{"compound": "CdMgO3Zn", "space_group": "Cm", "system": "Al substitutional on Zn, 1 in 6", "method": "LDA", "remark": "doubtful: it includes the strain energy of another functional's geometry", "substitution energy [eV]": -3.72}
{"compound": "TaWN2", "space_group": "Pmm2", "system": "Bi substituting for Ta (site 2 of 2), 1 in 6", "method": "SevenNet-l3i5 (machine-learned potential)", "substitution energy [eV]": 5.97}
{"compound": "GeLi2PbS4", "space_group": "I-42m", "system": "Ga substitutional on Ge, 1 in 4", "method": "r2SCAN", "substitution energy [eV]": 0.49}
{"compound": "FeNi", "space_group": "R-3m", "system": "Zn substitutional on Ni, 1 in 16", "method": "MACE-MPA-0 (machine-learned potential)", "substitution energy [eV]": -0.05}
{"compound": "CSi3", "space_group": "P3m1", "system": "As substitutional on C (site 1 of 2), 1 in 8", "method": "MACE-MPA-0 (machine-learned potential)", "substitution energy [eV]": 0.14}
{"compound": "MnO3Zn", "space_group": "R32", "system": "La substitutional on Mn, 1 in 8", "method": "PBEsol", "substitution energy [eV]": -2.29}
{"compound": "wurtzite MgO", "space_group": "P63mc", "system": "Ga substituting for Mg, 1 in 18", "method": "PBE", "substitution energy [eV]": 3.11}
{"compound": "MgZn5O6", "space_group": "P3m1", "system": "Ag substituting for Zn (site 2 of 5), 1 in 15", "method": "r2SCAN", "substitution energy [eV]": 4.17}
{"compound": "C4GeSi4Sn", "space_group": "P3m1", "system": "B substitutional on C (site 1 of 4), 1 in 12", "method": "PBEsol", "remark": "doubtful: it includes the strain energy of another functional's geometry", "substitution energy [eV]": -0.16}
{"compound": "rock-salt TiN", "space_group": "Fm-3m", "system": "Cl substituting for N, 1 in 16", "method": "MACE-MPA-0 (machine-learned potential)", "substitution energy [eV]": 3.96}
{"compound": "IrCu6Al", "space_group": "R-3m", "system": "Sn substituting for Al, 1 in 4", "method": "SCAN", "remark": "doubtful: it includes the strain energy of another functional's geometry", "substitution energy [eV]": 1.39}
{"compound": "TaNbC2", "space_group": "Pmma", "system": "Sn substituting for Nb, 1 in 8", "method": "PBEsol", "substitution energy [eV]": 5.65}
{"compound": "ordered Sn0.25Si0.25Ge0.5", "space_group": "P3m1", "system": "Bi substitutional on Sn (site 3 of 3), 1 in 9", "method": "PET-MAD-S 1.6 (machine-learned potential)", "substitution energy [eV]": 0.83}
{"compound": "Ga2In2SSe3", "space_group": "P3m1", "system": "Hg substitutional on Ga (next to 1 Ga and 3 Se), 1 in 8", "method": "LDA", "remark": "doubtful: it includes the strain energy of another functional's geometry", "substitution energy [eV]": 1.21}
{"compound": "ordered Mg0.4Zn0.6O", "space_group": "Cm", "system": "Fe substitutional on Zn (site 2 of 3), 1 in 9", "method": "PBE", "substitution energy [eV]": 1.36}
{"compound": "ordered In0.5Sc0.5N", "space_group": "Cm", "system": "C substitutional on N (site 2 of 6), 1 in 18", "method": "r2SCAN+D3(BJ)-ATM", "remark": "doubtful: it includes the strain energy of another functional's geometry", "substitution energy [eV]": 3.52}